1. alpha-quartz silica, F$_{O}$-Ge$_{Si}$ pair, charge -1, atom: F with 1 Si at 1.69 Å, part of the defect: r²SCAN ΔSCF (remark: such values missed their lab check, which had only other elements) core-level F 1s binding-energy shift (relative to F on O's site at charge +1) -6.60 eV, initial-state part of the F 1s shift (relative to F on O's site at charge +1) -6.20 eV, final-state (screening) part of the F 1s shift (relative to F on O's site at charge +1) -0.40 eV
2. alpha-alumina in #167, F$_{O}$-Zn$_{Al}$ pair, charge 0, atom: F with 3 Al at 1.89 to 2.15 Å and 1 Zn at 2.36 Å, part of the defect: PBEsol ΔSCF on r²SCAN geometries (remark: such values missed their lab check, which had only other elements) core-level F 1s binding-energy shift (relative to F on O's site at charge +1) -0.75 eV
3. clean monoclinic HfO$_2$($\bar{1}$11) slab, F atom (bonded to 2 Hf of the surface) of reacted XeF2 (split into Xe (on Hf) and 2 × F (on Hf)), adsorbed at an areal density of 0.76/nm²: HSE06 ΔSCF on r²SCAN+rVV10 geometries (remark: not checked against measurements; other products may be lower) core-level F 1s binding-energy shift (relative to F bonded to Xe in gaseous XeF2) -1.04 eV
4. pristine RuAl (110) facet, F atom (bonded to C) of intact adsorbed CF, adsorbed at an areal density of 1.00/nm²: r²SCAN ΔSCF on r²SCAN+rVV10 geometries (remark: not checked against measurements; at best metastable, as a reacted form is lower) core-level F 1s binding-energy shift (relative to F bonded to H in gaseous HF, after adding the adsorbate-free surface's work function) -3.58 eV, initial-state part of the F 1s shift (relative to F bonded to H in gaseous HF, after adding the adsorbate-free surface's work function) 1.64 eV, final-state (screening) part of the F 1s shift (relative to F bonded to H in gaseous HF, after adding the adsorbate-free surface's work function) -5.22 eV